Computed values

According to rev-vdW-DF2 on r²SCAN+rVV10 geometries, one HF molecule in reduced-density amorphous SiO2 (closest guest–host pair H···O at 1.67 Å, in one cell's bottleneck, bounded by a ring of 11 Si plus 11 O and centred 2.4 Å from the nearest atom of the glass without the guest) (remark: not checked against measurements; the glass is a bond-switching model; one of the path's saddles is unconfirmed, so the barrier may be too low) has a permeation barrier (highest point on the lowest-barrier path through the glass, relative to the free gas) of -0.09 eV and a diffusion barrier (highest point on the lowest-barrier path through the glass, relative to the lowest-energy site) of 0.33 eV.